Simulation summary

Compound	System	Method	Remark	Result
ZnO (P63mc) with Mo on 2.08% of the Zn sites (8.8×10²⁰ cm⁻³)	periodic array of neutral dopants, at the undoped r2SCAN lattice, no spin-orbit coupling	r2SCAN meta-GGA	not checked against measurements	calculated undoped host band gap 1.232 eV
β-Si3N4(0001) with 6.0 NH2 and 6.0 NH per nm²	etch step (*N)2(*NH)SiF + PF3(g) → (*N)2SiF2 + *NH(PF2) (PF3 breaking the Si-N back bond (to *NH)), 1.50 nm² cell	r2SCAN+rVV10	not checked against measurements	reaction energy from the separated reactants to the product 2.56 eV
decomposition of surface-bound NHN to surface-bound NH and nitrogen adatom on Mo(111)	-	r2SCAN+rVV10//rev-vdW-DF2	not checked against measurements	reaction energy at infinite separation of the adsorbed species -2.04 eV
SiICH₂CHCH₂(ads) → CH₂CHCH₂(ads) + SiI(ads) on mixed-terminated (Ni/Si) NiSi(111)	-	harmonic transition-state theory on r2SCAN+rVV10//rev-vdW-DF2	the same calculation in rev-vdW-DF2 missed its lab check on barriers; the surface itself rearranges	log10 k_fwd (s⁻¹) at 200 °C 2.5; log10 k_fwd (s⁻¹) at 300 °C 4.5; log10 k_fwd (s⁻¹) at 400 °C 5.9
interstitial hydrogen in amorphous gallium zinc oxide (Ga:Zn = 1:1)	sample #8, 162 atoms	r2SCAN meta-GGA	a learned potential made the glass; not checked against measurements	mean ΔE over all O sites (reference: most stable form found), charge +1 0.83 eV; standard deviation of the O-site energies, all sites, +1 charge state 0.42 eV
Cl-atom loss on electron ionization of gaseous LaCl₃(OH₂) (products: LaCl₂(OH₂)⁺ + Cl + 2 e⁻)	-	CCSD(T)//ωB97X-D3(BJ)	not checked against measurements	thermodynamic threshold energy at 0 K 10.78 eV
gas-phase transition state [HfI₄···B(OH)(OSiH₃)₂]‡ leading to Hf(OB(OSiH₃)₂)I3 + HI	singlet path; second reactant: a molecular model of boron's hydroxyl; surface modeled: silica	ωB97X-D3(BJ)	another of the model's groups binds in the highest saddle, which may lie too low	forming H–I bond length 1.74 Å; H–I Mayer bond order (forming bond) 0.72
hydroxylated monoclinic ZrO2(-111), with 4.5 bridging OH per nm², carrying the product of O-H* + MoO2Cl2 → O-MoO2Cl* + HCl	reaction MoO2Cl* + H2 → MoHO2* + HCl, 1.33 nm² cell, gas at 10 Pa	transition-state theory on r2SCAN+rVV10	not checked against measurements; the precursor's own reaction is doubtful	base-10 logarithm of the per-site net rate in s⁻¹ at 150 °C, assuming no competing reactions -15.9; base-10 logarithm of the per-site net rate in s⁻¹ at 250 °C, assuming no competing reactions -12.4; base-10 logarithm of the per-site net rate in s⁻¹ at 350 °C, assuming no competing reactions -9.9; base-10 logarithm of the per-site net rate in s⁻¹ at 450 °C, assuming no competing reactions -8.2